Calculations on a vacuum-separated ZrO₂ (100) slab containing 8 cation planes and constructed from the non-centrosymmetric orthorhombic structure (space group Pca2_1) (c as the polar axis, 2 O removed from each side per 26 Å² cell, 2 F added for every O removed) with one-shot HSE06 on r²SCAN+rVV10 orbitals and geometries (remark: this method missed its lab check; the k-mesh can miss a band edge) yield an ionisation energy (from the bulk band edge, mean of both faces) of 10.13 eV.
Calculations on a free-standing (-101) film of 12 cation layers cut from monoclinic (P21/c) Hf0.5Zr0.5O2 (Hf and Zr in alternate planes, bare) with one-shot HSE06 on r²SCAN+rVV10 orbitals and geometries (remark: not checked against measurements; the k-mesh can miss a band edge) yield an ionisation energy (mean of both faces) of 7.63 eV, an electron affinity (mean of both faces) of 2.10 eV and a calculated band gap (counting any surface states) of 5.54 eV.
Calculations on a slab model of the antipolar orthorhombic Pbca HfO₂ (100) surface (free-standing, 7 cation layers) (indices based on a 10.0 × 5.2 × 5.0 Å unit cell, bare surfaces) with r²SCAN+rVV10 (remark: not checked against measurements; the k-mesh can miss a band edge) yield an ionisation energy (face with the higher vacuum level) of 7.45 eV, an ionisation energy (face with the lower vacuum level) of 7.23 eV, an electron affinity (face with the higher vacuum level) of 3.13 eV, an electron affinity (face with the lower vacuum level) of 2.91 eV and a calculated band gap (counting any surface states) of 4.32 eV.
Calculations on a free-standing β-Ga₂O₃ (001) slab (C2/m phase) with 6 cation layers (Miller indices referred to a 12.2 × 3.0 × 5.8 Å cell, 2×1 surface cell, 1 H₂O adsorbed per 37 Å² cell on each surface) with one-shot HSE06 on r²SCAN+rVV10 orbitals and geometries (remark: not checked against measurements; sensitive to the arrangement of H; the k-mesh can miss a band edge) yield an ionisation energy (mean of both faces) of 7.60 eV, an electron affinity (mean of both faces) of 3.80 eV and a calculated band gap (counting any surface states) of 3.80 eV.
Calculations on an unsupported monoclinic θ-Al₂O₃(001) film (C2/m, 6 cation layers) (Miller indices referred to a 11.8 × 2.9 × 5.6 Å cell, 2×1 surface cell, 1 H₂O adsorbed per 34 Å² cell on each surface) with one-shot HSE06 on r²SCAN+rVV10 orbitals and geometries (remark: this method missed its lab check; sensitive to the arrangement of H; the k-mesh can miss a band edge) yield an ionisation energy (from the bulk band edge, mean of both faces) of 7.84 eV.
Calculations on an isolated MgO(210) slab of 5 cation planes built from the B1 (Fm-3m) phase (zero adsorbate coverage) with r²SCAN+rVV10 (remark: not checked against measurements; the k-mesh can miss a band edge) yield an ionisation energy (mean of both faces) of 5.49 eV, an electron affinity (mean of both faces) of 2.22 eV and a calculated band gap (counting any surface states) of 3.26 eV.
With HSE06 on r²SCAN+rVV10 geometries, we obtain for a free-standing (001) film of 2 cation layers cut from anatase (I41/amd) TiO2 (bare) (remark: not checked against measurements; the k-mesh can miss a band edge) an ionisation energy (mean of both faces) of 7.66 eV, an electron affinity (mean of both faces) of 3.39 eV and a calculated band gap (counting any surface states) of 4.26 eV.
Calculations on the 6-cation-layer free-standing (101̄0) slab of hexagonal wurtzite ZnO (P63mc) (2 by 1 cell, each surface having taken up 3 H₂O for every 34 Å²) with r²SCAN+rVV10 (remark: the same calculation in HSE06 missed its lab check; some molecules are loosely bound and turn easily; sensitive to the arrangement of H; the k-mesh can miss a band edge) yield an ionisation energy (from the bulk band edge, mean of both faces) of 6.13 eV.
With r²SCAN+rVV10, we obtain for a free-standing (110)-cut slab of CaF₂-type CeO₂ (Fm-3m) containing 8 cation planes (exchange of one O for 2 F on both faces, 2 per face per 42 Å² cell) (remark: the same calculation in HSE06 missed its lab check; the k-mesh can miss a band edge) an ionisation energy (from the bulk band edge, mean of both faces) of 9.45 eV.
Calculations on a vacuum-separated HfO₂ (100) slab containing 6 cation planes and constructed from the non-centrosymmetric orthorhombic structure (space group Pca2_1) (polar axis c, 1×2 cell, bare, doped with 1 Si for Hf per 51 Å² cell, dopants in the second cation layer) with r²SCAN+rVV10 (remark: not checked against measurements; the doped film is only metastable; the k-mesh can miss a band edge) yield an ionisation energy (face near the dopants) of 7.48 eV, an ionisation energy (far face) of 7.67 eV, an electron affinity (face near the dopants) of 3.17 eV, an electron affinity (far face) of 3.37 eV and a calculated band gap (counting any surface states) of 4.30 eV.
With r²SCAN+rVV10, we obtain for a free-standing (001) film of 6 cation layers cut from polar orthorhombic (Pca21) HfO2 (polar axis c, 1×2 cell, with 2 × (OH⁻ added on the positive face and H⁺ added on the negative face), doped with 1 Ca for Hf and 1 O vacancy per 52 Å² cell, dopants in the middle layers) (remark: not checked against measurements; sensitive to the arrangement of H; the k-mesh can miss a band edge) an ionisation energy (polarization's positive face) of 6.67 eV, an ionisation energy (polarization's negative face) of 7.03 eV, an electron affinity (polarization's positive face) of 2.35 eV, an electron affinity (polarization's negative face) of 2.72 eV and a calculated band gap (counting any surface states) of 4.31 eV.